DFT results

| compound | space group | theory | E_form [eV per atom] |
|---|---|---|---|
| Sc₃Au₄Zn₂In₂ | P-3m1, #164 | r²SCAN | -0.61 |
| RhAl₅ | I4/mcm, #140 | r²SCAN | -0.46 |
| Y2AgSn3 | Fmmm | r²SCAN | -0.47 |
| YAm₄N₅ | I4/m, #87 | r²SCAN | -1.41 |
| LiInNb₃Cl₉ | P-1, #2 | r²SCAN | -1.56 |
| SrPtCuSb₂ | P4/nmm, #129 | r²SCAN | -0.70 |
| PbBi₂RuO₈ | P2/m, #10 | r²SCAN | -1.04 |
| Mn2GaAl | Pmmm | r²SCAN | -0.28 |
| type-V clathrate elemental silicon | - | r²SCAN | 0.09 |
| Sr2Ag2F7 | C2/m | r²SCAN | -2.73 |
| C₈H₁₂N₂O₈Zn | P2₁/c, #14 | r²SCAN+rVV10 | -0.63 |
| BaCaTe₂ | R-3m, #166 | r²SCAN+rVV10 | -2.00 |
| Ca5Sn2As6 | Pbam | r²SCAN+rVV10 | -1.05 |
| SmBi₃S₆ | P2₁/m, #11 | r²SCAN+rVV10 | -0.94 |
| Er₃CoGaS₇ | P6₃, #173 | r²SCAN | -1.73 |
| Li2AgBr3 | Imm2 | r²SCAN+rVV10 | -1.27 |
| Sc₂AgSn₃ | C2/c, #15 | r²SCAN | -0.38 |
| weberite Na₂CuGaF₇ | - | r²SCAN | -2.68 |
| K2BP2O8 | I-42d | r²SCAN | -2.33 |
| Ta3Mo2Ir | P4/mmm | r²SCAN | -0.36 |
| Li₃Pd₄Sb | I4/mmm, #139 | r²SCAN | -0.54 |
| Cs3SrCu2Br9 | P-3m1 | r²SCAN+rVV10 | -1.46 |
| Nb5VRu4 | C2/m | r²SCAN | -0.26 |
| half-Heusler ScPdSb | F-43m, #216 | r²SCAN | -1.14 |